DFT results

[r2SCAN on r2SCAN+rVV10 geometries] LaAlO3 in non-crystalline form, reaction La-O + CH3OH → La-OCH3 + H-O of one molecule with one La-O bond, reaction at one typical 2.64 Å bond, where the attacked La has 7 O ligands and the departing O binds 2 Al and 1 La at 92° and 113° to that bond (remark: barely checked against measurements; a learned potential made the glass; other bonds change too; probably about 0.2 eV too low, to judge by coupled cluster on molecules; the search is unsure in glasses with a metal; the attacked bond doesn't fully break): transition-state energy (relative to the free gas and the empty glass) = 2.64 eV, activation barrier (from the molecule's lowest state beside the bond) = 0.45 eV
[r2SCAN+rVV10] amorphous SiOₓ with x = 1.75 (modelled as Si40O70), reaction Si-O + H2 → Si-H + H-O of one molecule with one Si-O bond, at one 1.65 Å bond picked for a low transition state, with the attacked Si bonded to 2 O and 2 Si, and the leaving O to 2 Si at an angle of 146° to the bond (remark: barely checked against measurements; the glass is a bond-switching model; probably about 0.2 eV too low, to judge by coupled cluster on molecules): transition-state energy (relative to the free gas and the empty glass) = 1.81 eV, activation barrier (from the molecule's lowest state beside the bond) = 1.91 eV
[r2SCAN on r2SCAN+rVV10 geometries] amorphous MgSiO3, reaction Mg-O + H2 → Mg-H + H-O of one molecule with one Mg-O bond, at one 1.99 Å bond picked as typical, with the attacked Mg bonded to 5 O, and the leaving O to 1 Si and 2 Mg at angles of 121° and 145° to the bond (remark: barely checked against measurements; a learned potential made the glass; other bonds change too; probably about 0.2 eV too low, to judge by coupled cluster on molecules; the search is unsure in glasses with a metal; the attacked bond doesn't fully break; a higher saddle may lie on the way): transition-state energy (relative to the free gas and the empty glass) = 2.13 eV, activation barrier (from the molecule's lowest state beside the bond) = 1.81 eV
[r2SCAN+rVV10] amorphous Si2N2O with 1.7 NH2, 3.4 OH and 3.4 NH per nm², etch step (*N)(*O)2Si(NH2) + HCl(g) → (*O)2SiCl(NH2) + *NH (HCl breaking the Si-N back bond), at the Si that starts bonded to O at 1.63, O at 1.64, N at 1.71 and N at 1.72 Å, whose 1.72 Å bond breaks, 1.18 nm² cell (remark: this method missed its lab check on barriers; its edge-sharing tetrahedra may be unusually reactive; one patch of a glass that a learned potential made; one site of one small amorphous model; the surface is metastable, as it has a lower form): transition-state energy (relative to the separated reactants) = 0.52 eV, reverse barrier (from an intermediate) = 0.80 eV
[r2SCAN+rVV10] amorphous SiC:H with a hydrogen content of 42 at.% (simulation cell Si40C44H60), reaction Si-C + H2S → Si-SH + H-C of one molecule with one Si-C bond, mean of representative bonds, n = 3 (remark: barely checked against measurements; the glass is a bond-switching model; probably about 0.2 eV too low, to judge by coupled cluster on molecules; many such bonds gave no path): transition-state energy (relative to the free gas and the empty glass) = 3.17 eV, activation barrier (from the molecule's lowest state beside the bond) = 2.93 eV
[r2SCAN+rVV10] (100) silicon with a 2×1 dimer reconstruction and every dimer atom singly H-terminated, etch step (*Si)2(*SiH)Si(NH2) + HCl(g) → (*Si)2SiCl(NH2) + *SiH2 (HCl breaking the Si-Si dimer bond), lateral cell size: 1.18 nm² (remark: this method missed its lab check on barriers; a higher saddle may lie on the way): transition-state energy (relative to the separated reactants) = 0.74 eV, reverse barrier = 1.77 eV
[RPBE//r2SCAN+rVV10] α-cristobalite SiO2(101) terminated by 4.9 non-geminal single silanol groups per nm², reaction O-Co(C5H5)* + H2 → O-CoH* + CpH (co-reactant's ligand exchange; following O-H* + CoCp2 → O-Co(C5H5)* + CpH; the grafted Co is bonded to one O and one OH of the surface), 1.63 nm² simulation cell (remark: r2SCAN+rVV10 missed its lab check on barriers; a spin crossing wasn't calculated; its electronic state is in doubt; the reference surface isn't in its lowest form): transition-state energy (relative to the separated reactants) = 0.43 eV
[rev-vdW-DF2 on r2SCAN+rVV10 geometries] SiBCN (amorphous, 8 at% H, model formula Si28B24N54C8H10), reaction B-C + CH3OH → B-OCH3 + H-C of one molecule with one B-C bond, for a representative 1.6 Å bond between the B under attack (bound to 2 N, 1 C) and the leaving-group C (bound to 4 B, at 108°, 118° and 119° to the bond) (remark: barely checked against measurements; the glass is a bond-switching model; this glass's gap and easiest reactions may be those of defects; probably about 0.2 eV too low, to judge by coupled cluster on molecules): transition-state energy (relative to the free gas and the empty glass) = 1.48 eV, activation barrier (from the molecule's lowest state beside the bond) = 2.34 eV
[r2SCAN+rVV10] amorphous WO3, reaction W-O + H2 → W-H + H-O of one molecule with one W-O bond, mean over 3 typical bonds (remark: barely checked against measurements; a learned potential made the glass; its cells are open ones, with large voids; probably about 0.2 eV too low, to judge by coupled cluster on molecules; the search is unsure in glasses with a metal; reducing the cations instead may be far more favourable; at some sites the attacked bond doesn't fully break): transition-state energy (relative to the free gas and the empty glass) = 1.72 eV
[r2SCAN+rVV10] porous organosilicate glass (SiCOH) with a CH3:Si ratio of 2:3 (Si27C18O45H54 model), reaction Si-O + H2S → Si-SH + H-O of one molecule with one Si-O bond, one typical bond, r = 1.61 Å, θ(Si–O–Si) = 149°, nearest neighbors of attacked Si: 4 O, of leaving O: 2 Si (remark: barely checked against measurements; the glass is a bond-switching model; probably about 0.2 eV too low, to judge by coupled cluster on molecules): transition-state energy (relative to the free gas and the empty glass) = 1.85 eV, activation barrier (from the molecule's lowest state beside the bond) = 2.26 eV
[r2SCAN+rVV10] Si32P4O74 model of phosphosilicate glass with one phosphorus atom per eight silicon atoms, reaction Si-O + H2S → Si-SH + H-O of one molecule with one Si-O bond, for one 1.63 Å Si–O bond selected for low product energy, attacked Si coordinated by 4 O, leaving O by 2 Si, Si–O–Si angle 137° (remark: barely checked against measurements; the glass is a bond-switching model; probably about 0.2 eV too low, to judge by coupled cluster on molecules): transition-state energy (relative to the free gas and the empty glass) = 2.71 eV, activation barrier (from the molecule's lowest state beside the bond) = 3.17 eV
[PBE0-D3(BJ) on r2SCAN+rVV10 geometries] hydrogenated amorphous silicon carbonitride (SiCN:H) with 21% H (modelled as Si46N32C26H28), reaction Si-N + H2 → Si-H + H-N of one molecule with one Si-N bond, lowest found in a search over such bonds (remark: barely checked against measurements; the glass is a bond-switching model; this glass's gap and easiest reactions may be those of defects; probably about 0.2 eV too low, to judge by coupled cluster on molecules): transition-state energy (relative to the free gas and the empty glass) = 0.99 eV
[PBE0-D3(BJ) on r2SCAN+rVV10 geometries] SiN:H (Si-rich, amorphous, H content 13 at.%, model Si52N56H16), reaction Si-Si + NH3 → Si-NH2 + H-Si of one molecule with one Si-Si bond, at one representative 2.34 Å bond, attacked Si coordinated to 3 N and 1 Si, leaving Si coordinated to 2 N and 2 Si at 98°, 118° and 121° to that bond (remark: barely checked against measurements; the glass is a bond-switching model; other bonds change too; probably about 0.2 eV too low, to judge by coupled cluster on molecules; leaves out any barrier to the bond's final parting): transition-state energy (relative to the free gas and the empty glass) = 2.30 eV
[r2SCAN on r2SCAN+rVV10 geometries] amorphous HfSiO4, reaction Si-O + HBr → Si-Br + H-O of one molecule with one Si-O bond, at one 1.61 Å bond picked for a low transition state, with the attacked Si bonded to 4 O, and the leaving O to 1 Si and 1 Hf at an angle of 109° to the bond (remark: barely checked against measurements; a learned potential made the glass; other bonds change too; probably about 0.2 eV too low, to judge by coupled cluster on molecules; the search is unsure in glasses with a metal; the attacked bond doesn't fully break; a higher saddle may lie on the way): transition-state energy (relative to the free gas and the empty glass) = 0.67 eV
[PBE0-D3(BJ) on r2SCAN+rVV10 geometries] ZrSiO4 in non-crystalline form, reaction Si-O + NH3 → Si-NH2 + H-O of one molecule with one Si-O bond, one site chosen for a low-lying TS, bond length 1.64 Å, attacked Si neighbors: 4 O, leaving O neighbors: 1 Si + 2 Zr, angles to the bond: 100°, 137° (remark: barely checked against measurements; a learned potential made the glass; other bonds change too; probably about 0.2 eV too low, to judge by coupled cluster on molecules; the search is unsure in glasses with a metal): transition-state energy (relative to the free gas and the empty glass) = 0.23 eV
[PBE0-D3(BJ) on r2SCAN+rVV10 geometries] GeSe2 in non-crystalline form, reaction Se-Se + CH3OH → Se-OCH3 + H-Se of one molecule with one Se-Se bond, at one 2.38 Å bond picked for a low transition state, with the attacked Se bonded to 1 Ge and 1 Se, and the leaving Se to 1 Ge and 1 Se at an angle of 96° to the bond (remark: barely checked against measurements; a learned potential made the glass; probably about 0.2 eV too low, to judge by coupled cluster on molecules; a higher saddle may lie on the way; counted from a lower form of the glass): transition-state energy (relative to the free gas and the empty glass) = 1.49 eV
[r2SCAN on r2SCAN+rVV10 geometries] non-crystalline silicon oxycarbide containing 9 atom % C but no H (simulation cell Si42C10O64), reaction Si-C + H2S → Si-SH + H-C of one molecule with one Si-C bond, one low-product-energy Si–C bond of 1.97 Å, attacked Si with 3 O and 1 C neighbours, leaving C with 4 Si neighbours, bond angles of 100°, 110° and 111° to it at the leaving C (remark: barely checked against measurements; the glass is a bond-switching model; probably about 0.2 eV too low, to judge by coupled cluster on molecules; the highest of 2 saddles): transition-state energy (relative to the free gas and the empty glass) = 2.13 eV, activation barrier (from the molecule's lowest state beside the bond) = 2.28 eV
[rev-vdW-DF2//r2SCAN+rVV10] otherwise uncovered (11-20) surface of GaN, reaction NH3(g) + C2H5* → NH2* + C2H6(g) (exchange with a surface group; the molecule's H atom bonds to the surface group's C atom, and the rest of the molecule stays on the surface) at a surface Ga atom, neighbouring N atom carrying H, lateral cell area 1.14 nm² (remark: not checked against measurements; the barrier may be largely the molecule's release from another site): transition-state energy (relative to the separated reactants) = 0.16 eV, reverse barrier (from the adsorbed products) = 0.24 eV
[r2SCAN+rVV10] GeO2 in non-crystalline form, reaction Ge-O + NH3 → Ge-NH2 + H-O of one molecule with one Ge-O bond, single reaction site picked for a low TS: breaking bond 1.77 Å, first shell of attacked Ge 4 O, first shell of leaving O 2 Ge, angle at leaving atom 114° (remark: barely checked against measurements; a learned potential made the glass; probably about 0.2 eV too low, to judge by coupled cluster on molecules): transition-state energy (relative to the free gas and the empty glass) = -0.15 eV, activation barrier (from the molecule's lowest state beside the bond) = 0.61 eV
[rev-vdW-DF2 on r2SCAN+rVV10 geometries] Zr2Al2O7 in non-crystalline form, reaction Zr-O + NH3 → Zr-NH2 + H-O of one molecule with one Zr-O bond, mean of representative bonds, n = 3 (remark: barely checked against measurements; a learned potential made the glass; probably about 0.2 eV too low, to judge by coupled cluster on molecules; the search is unsure in glasses with a metal; at some sites the attacked bond doesn't fully break; at some sites it includes a lasting rearrangement of the glass): transition-state energy (relative to the free gas and the empty glass) = 3.59 eV
[rev-vdW-DF2 on r2SCAN+rVV10 geometries] GeSe in non-crystalline form, reaction Ge-Ge + HF → Ge-F + H-Ge of one molecule with one Ge-Ge bond, mean of representative bonds, n = 3 (remark: barely checked against measurements; a learned potential made the glass; probably about 0.2 eV too low, to judge by coupled cluster on molecules; many such bonds gave no path): transition-state energy (relative to the free gas and the empty glass) = 1.38 eV, activation barrier (from the molecule's lowest state beside the bond) = 1.47 eV
[r2SCAN on r2SCAN+rVV10 geometries] amorphous InGaZnO4, reaction Zn-O + H2 → Zn-H + H-O of one molecule with one Zn-O bond, lowest found in a search over such bonds (remark: barely checked against measurements; a learned potential made the glass; probably about 0.2 eV too low, to judge by coupled cluster on molecules; the search is unsure in glasses with a metal; reducing the cations instead may be far more favourable): transition-state energy (relative to the free gas and the empty glass) = 0.95 eV
[PBE0-D3(BJ) on r2SCAN+rVV10 geometries] Si4O5N2 in non-crystalline form, reaction Si-O + HCl → Si-Cl + H-O of one molecule with one Si-O bond, one representative site, d(Si–O) = 1.64 Å, ∠Si–O–Si = 117°, attacked Si bound to 3 O + 1 N, leaving O to 2 Si (remark: barely checked against measurements; a learned potential made the glass; probably about 0.2 eV too low, to judge by coupled cluster on molecules): transition-state energy (relative to the free gas and the empty glass) = 1.78 eV, activation barrier (from the molecule's lowest state beside the bond) = 0.91 eV
[r2SCAN on r2SCAN+rVV10 geometries] La2Si2O7 in non-crystalline form, reaction Si-O + HBr → Si-Br + H-O of one molecule with one Si-O bond, one typical bond, r = 1.66 Å, θ(Si–O–Si) = 118°, nearest neighbors of attacked Si: 4 O, of leaving O: 2 Si (remark: barely checked against measurements; a learned potential made the glass; other bonds change too; probably about 0.2 eV too low, to judge by coupled cluster on molecules; the search is unsure in glasses with a metal; the highest of 3 saddles; a higher saddle may lie on the way): transition-state energy (relative to the free gas and the empty glass) = 2.32 eV